Compound & Space group & Functional & Result \\
\hline
K1 O6 Os1 Te1 & P312 & r2SCAN shifted to the HSE06 gap & zero-frequency electronic refractive index 2.05; clamped-ion dielectric permittivity ε(∞) 4.19; refractive index n (λ = 589 nm) 2.33; birefringence in the long-wavelength limit 0.403; refractive-index anisotropy at 589 nm 0.783; lowest photon energy with direct absorption coefficient α$_{dir}$ ≥ 1 μm⁻¹ 2.16 eV \\
LiSr2TcN4 & P21/m & r2SCAN shifted to the HSE06 gap & zero-frequency electronic refractive index 2.46; clamped-ion dielectric permittivity ε(∞) 6.06; refractive index n (λ = 589 nm) 2.65; birefringence in the long-wavelength limit 0.076; refractive-index anisotropy at 589 nm 0.099; lowest photon energy with direct absorption coefficient α$_{dir}$ ≥ 1 μm⁻¹ 2.75 eV \\
Fe2HfGe & Fm-3m & r2SCAN shifted to the HSE06 gap & zero-frequency electronic refractive index 4.37; clamped-ion dielectric permittivity ε(∞) 19.1; refractive index n (λ = 589 nm) 5.45; lowest photon energy with direct absorption coefficient α$_{dir}$ ≥ 1 μm⁻¹ 1.65 eV; calculated absorption edge offset above E$_g$ 0.91 eV; lowest photon energy with direct absorption coefficient α$_{dir}$ ≥ 10 μm⁻¹ 2.17 eV \\
Au1 Na3 Te2 & R-3c & r2SCAN+rVV10 shifted to the HSE06 gap & zero-frequency electronic refractive index 2.31; clamped-ion dielectric permittivity ε(∞) 5.33; refractive index n (λ = 589 nm) 2.51; birefringence in the long-wavelength limit 0.596; refractive-index anisotropy at 589 nm 0.767; Abbe number 8.3 \\